Computed values

Crystal  System  Theory  Remark  Result
metathesis reaction HfH<sub>3</sub>(CH<sub>3</sub>O) + BH<sub>3</sub> → HfH<sub>4</sub> + BH<sub>2</sub>OCH<sub>3</sub> in the gas phase  -  PBE0-D3(BJ)//ωB97X-D3(BJ)  not checked against measurements  enthalpy of reaction at 298 K 65.4 kJ mol⁻¹
gas-phase protolysis MoO2(acac)2 + N2H4 → MoO2(NH2NH)(acac) + Hacac  Hacac: acetylacetone (enol), acac: acetylacetonate  PW6B95-D3(BJ)//ωB97X-D3(BJ)  the same calculation in ωB97M-V missed its lab check on transition metals' reaction enthalpies  enthalpy of reaction at 298 K 45.4 kJ mol⁻¹
gas-phase formation of In(CH<sub>3</sub>)F<sub>2</sub> and CH<sub>4</sub> from In(CH<sub>3</sub>)<sub>2</sub>F and HF by protonolysis  -  CCSD(T)//ωB97X-D3(BJ)  -  enthalpy of reaction at 298 K -73.6 kJ mol⁻¹
gas-phase abstraction W((CH3)3CN)2(N(CH3)2)2 + CH3 → W((CH3)3CN)2(CH3NCH2)(N(CH3)2) + CH4  -  ωB97M-V//ωB97X-D3(BJ)  this method missed its lab check on transition metals' reaction enthalpies  enthalpy of reaction at 298 K -64.5 kJ mol⁻¹; Δ<sub>r</sub>G(100 °C, 1 bar) -68.0 kJ mol⁻¹; Δ<sub>r</sub>G(200 °C, 1 bar) -68.8 kJ mol⁻¹; Δ<sub>r</sub>G(300 °C, 1 bar) -69.5 kJ mol⁻¹; Δ<sub>r</sub>G(400 °C, 1 bar) -70.2 kJ mol⁻¹
gas-phase silylation Co(tmeda)Cl2 + SiH2Cl2 → Co(SiHCl2)(tmeda)Cl + HCl  tmeda: tetramethylethylenediamine  ωB97M-V//ωB97X-D3(BJ)  not checked against measurements  enthalpy of reaction at 298 K 113.0 kJ mol⁻¹; Δ<sub>r</sub>G(100 °C, 1 bar) 122.3 kJ mol⁻¹; Δ<sub>r</sub>G(200 °C, 1 bar) 125.5 kJ mol⁻¹; Δ<sub>r</sub>G(300 °C, 1 bar) 128.6 kJ mol⁻¹; Δ<sub>r</sub>G(400 °C, 1 bar) 131.8 kJ mol⁻¹
the gas-phase oxidative addition Pt(CH3)2 + H2S → PtH(CH3)2(SH)  -  ωB97M-V//ωB97X-D3(BJ)  this method missed its lab check on transition metals' reaction enthalpies; a species has a lower, rearranged form; the path may end in a higher isomer of the product  enthalpy of reaction at 298 K -61.6 kJ mol⁻¹; Δ<sub>r</sub>G(100 °C, 1 bar) -8.0 kJ mol⁻¹; Δ<sub>r</sub>G(200 °C, 1 bar) 6.5 kJ mol⁻¹; Δ<sub>r</sub>G(300 °C, 1 bar) 20.9 kJ mol⁻¹; Δ<sub>r</sub>G(400 °C, 1 bar) 35.0 kJ mol⁻¹
gas-phase insertion pathway from RhH(CO)<sub>4</sub> + SiCl<sub>2</sub> to Rh(SiHCl<sub>2</sub>)(CO)<sub>4</sub>  -  CCSD(T)//ωB97X-D3(BJ)  the same calculation in ωB97M-V missed its lab check on transition metals' reaction enthalpies  enthalpy of reaction at 298 K -198.1 kJ mol⁻¹
gas-phase silylation Co(EtCp)2 + SiH4 → Co(EtCp)(SiH3) + EtCpH  EtCpH: 1-ethylcyclopentadiene  r2SCAN-D4//ωB97X-D3(BJ)  not checked against measurements  enthalpy of reaction at 298 K 180.8 kJ mol⁻¹
gas-phase ligand exchange ZnCl2 + Al(N(CH3)2)3 → Zn(N(CH3)2)Cl + Al(N(CH3)2)2Cl  -  PW6B95-D3(BJ)//ωB97X-D3(BJ)  not checked against measurements  enthalpy of reaction at 298 K 34.2 kJ mol⁻¹
the gas-phase ligand exchange HfH2Cl2 + AlH3 → HfH3Cl + AlH2Cl  -  r2SCAN-D4//ωB97X-D3(BJ)  not checked against measurements  enthalpy of reaction at 298 K 57.8 kJ mol⁻¹
gas-phase Rh(hfac)(CO)<sub>2</sub> + Si<sub>2</sub>H<sub>6</sub> oxidative addition yielding Rh(SiH<sub>3</sub>)<sub>2</sub>(hfac)(CO)<sub>2</sub>  hfac: hexafluoroacetylacetonate  PW6B95-D3(BJ)//ωB97X-D3(BJ)  the same calculation in ωB97M-V missed its lab check on transition metals' reaction enthalpies  enthalpy of reaction at 298 K -36.3 kJ mol⁻¹
gas-phase protolysis Ir(EtCp)(CO)2 + N2H4 → Ir(NH2NH)(CO)2 + EtCpH  EtCpH: 1-ethylcyclopentadiene  PW6B95-D3(BJ)//ωB97X-D3(BJ)  the same calculation in ωB97M-V missed its lab check on transition metals' reaction enthalpies  enthalpy of reaction at 298 K 93.1 kJ mol⁻¹